First-principles data

Ti3AlC [Pm-3m], +2.4% biaxial strain in the (001) plane by HSE03 -> computed electronic band gap 0.00 eV
Rh₃Al [P6₃/mmc] by PBEsol -> average volume per atom 13.5 Å3/atom
Nb₃MoCN₂ [Imm2] by PBEsol+DMFT -> highest long-lived on-site d-electron moment in the paramagnetic (PM) phase 0.088 μ_B, largest unscreened (instantaneous) d-shell local moment 1.733 μ_B, quasiparticle mass enhancement factor m*/mb 1.101
Al₂PSb [R3m], biaxial ε∥ = +1.2%, (0001) plane by TASK -> computed minimum direct band gap 1.668 eV
CaZrHf2O7 [C2], +2% biaxial strain in the (001) plane by PET-MAD-S 1.6 (machine-learned potential) -> average volume per atom 15.7 Å3/atom
Mg₂Cu₃S₄Te [R3m], [0001] axis strained uniaxially by +1.5% by HSE06 -> density of states N(E) averaged over approximately EF ± 0.2 eV 0.492 states/eV per atom, energy relative to the unstrained structure 0.893 meV atom⁻¹, uniaxial stress (tension positive) 1.105 GPa
CsYIn₂I₄Br₂ [P1] by optB86b-vdW (remark: doubtful: it includes the strain energy of another functional's geometry) -> formation energy per atom -1.45 eV/atom
LiHgBr3 [C2/m], +0.5% biaxial strain in the (001) plane by sX-LDA -> computed minimum direct band gap 2.723 eV
RuPdO₂ [R3̄m] by PBEsol -> density of states N(E) averaged over approximately EF ± 0.2 eV 0.726 states/eV per atom, ⟨vF⟩ 3.361 10⁵ m/s, Drude ħω_p (rms average over x, y and z) 4.778 eV, Drude plasma frequency for light polarized in the basal plane 5.714 eV, c-axis Drude plasma frequency 1.781 eV, direction-averaged ρλ 8.351 10⁻¹⁶ Ω m²
NiRh3Zr8 [P422] by r2SCAN -> formation energy per atom -0.53 eV/atom
Ag₂GeTeO₆ [R3] by RS-DDH+SOC -> computed minimum direct band gap 2.667 eV
tantalum monoxide (TaO) [R3̄m], under 8 GPa pressure by SCAN -> density of states N(E) averaged over approximately EF ± 0.2 eV 0.385 states/eV per atom, ⟨vF⟩ 8.469 10⁵ m/s
KBaAs [F4̄3m] by r2SCAN -> average volume per atom 39.6 Å3/atom
tantalum pentoxide (Ta₂O₅) [Cmmm], biaxial ε∥ = +0.8%, (010) plane by r2SCAN -> energy relative to the unstrained structure 2.929 meV atom⁻¹, avg. in-plane stress (+ = tension) 4.201 GPa
Cd₃Zn₂STe₄ [Cm] by r²SCAN+SOC -> effective mass of electrons 0.10 m0
iron palladium (FePd) [Fddd] by HSE06 -> computed electronic band gap 0.00 eV